Simulation summary

Within PBEsol, Ca1 O2 Pb1 S1 (P4mm, No. 99) is found to have a ΔE_f of -1.6 eV atom⁻¹.
Within r2SCAN, Fe1 Po6 Sc5 (P-31m, No. 162) (remark: not the ground state) is found to have a ΔE_f of -0.8 eV atom⁻¹.
MgCd3At8 (I-42m) was studied in PET-MAD-S 1.6+D3(BJ) (machine-learned potential), where its ΔE_f equals -0.8 eV atom⁻¹.
Within RPA@r2SCAN, ScV2B6 (P6/mmm) is found to have a ΔE_f of -0.8 eV atom⁻¹.
S4 Se2 V2 Zr1 (P-3m1, No. 164) was studied in r2SCAN+rVV10, where its ΔE_f equals -1.2 eV atom⁻¹.
Ca1 La2 O6 Ti1 (R3, No. 146) was studied in r2SCAN (remark: doubtful), where its ΔE_f equals -3.6 eV atom⁻¹.
C1 Ge13 (I-4m2, No. 119) was studied in HSE06, where its ΔE_f equals 0.2 eV atom⁻¹.
Within PBEsol, Ag4 Hg1 (Immm, No. 71) is found to have a ΔE_f of 0.0 eV atom⁻¹.
Cs3 In2 La1 S6 (Cm, No. 8) was studied in PET-OMat-S (machine-learned potential), where its ΔE_f equals -1.2 eV atom⁻¹.
Within PBEsol, Rb2SiGeH6 (Pm) is found to have a ΔE_f of -0.2 eV atom⁻¹.
Al5 Bi3 Ga1 P3 (Pmm2, No. 25) was studied in r2SCAN, where its ΔE_f equals -0.3 eV atom⁻¹.
Pd1 Pt3 Si4 Ti2 Zr2 (Fmm2, No. 42) was studied in PET-OMat-S (machine-learned potential), where its ΔE_f equals -0.9 eV atom⁻¹.
Within WC, BaHfS3 (C2/m) (remark: doubtful: it includes the strain energy of another functional's geometry) is found to have a ΔE_f of -1.9 eV atom⁻¹.
Within HSE06, Cu1 In3 P2 S2 (P-4m2, No. 115) is found to have a ΔE_f of -0.5 eV atom⁻¹.
Al2 In1 N4 Sc1 (R-3m, No. 166) was studied in PBEsol, where its ΔE_f equals -1.1 eV atom⁻¹.
Pt1 Sr1 Te1 (I41md, No. 109) was studied in WC, where its ΔE_f equals -1.1 eV atom⁻¹.
Within PET-OMAD-S (machine-learned potential), TaMoRu3Ag3 (P-6m2) is found to have a ΔE_f of 0.3 eV atom⁻¹.
Within r2SCAN, Pb1 S3 Se1 Sn3 (Cm, No. 8) is found to have a ΔE_f of -0.5 eV atom⁻¹.
Within BLYP+D3(BJ), Cd1 Cu2 Ge1 Se2 Te2 (C2, No. 5) is found to have a ΔE_f of -0.1 eV atom⁻¹.
Ga1 In1 Os1 (I4mm, No. 107) was studied in r2SCAN, where its ΔE_f equals 0.1 eV atom⁻¹.
cadmium aluminum sulfide (CdAl2S4) (I4/m, No. 87) was studied in r2SCAN, where its ΔE_f equals -1.1 eV atom⁻¹.
Br4 Ca1 Cs1 Rb1 (I4mm, No. 107) was studied in LDA, where its ΔE_f equals -2.2 eV atom⁻¹.
Within PBEsol, Cs2PbClI2Br3 (Fmm2) is found to have a ΔE_f of -1.2 eV atom⁻¹.
TiV2O4 (Imma) was studied in optPBE-vdW (remark: doubtful: it includes the strain energy of another functional's geometry), where its ΔE_f equals -2.6 eV atom⁻¹.
Within PBEsol, Ag1 Al2 Cu1 Se4 (I-42m, No. 121) is found to have a ΔE_f of -0.6 eV atom⁻¹.
C2 Ga1 Ta3 (P63/mmc, No. 194) was studied in vdW-DF-cx (remark: doubtful: it includes the strain energy of another functional's geometry), where its ΔE_f equals -0.7 eV atom⁻¹.
Within LDA, Al3 Ti2 (Fdd2, No. 43) (remark: doubtful: it includes the strain energy of another functional's geometry) is found to have a ΔE_f of -0.4 eV atom⁻¹.
bismuth oxysulphide (Bi2O2S) (P-3m1, No. 164) was studied in r2SCAN, where its ΔE_f equals -1.0 eV atom⁻¹.
Within HSE06, Ni1 Pd1 Pt2 (P4/mmm, No. 123) is found to have a ΔE_f of -0.2 eV atom⁻¹.
Within PET-OMAD-S (machine-learned potential), Al1 Ga1 In6 P8 (R3m, No. 160) is found to have a ΔE_f of -0.3 eV atom⁻¹.
Cd6 S1 Se7 Zn2 (P3m1, No. 156) was studied in MACE-MPA-0 (machine-learned potential), where its ΔE_f equals -0.6 eV atom⁻¹.
Within PBEsol, Cu1 Se2 Y1 (P3m1, No. 156) is found to have a ΔE_f of -0.9 eV atom⁻¹.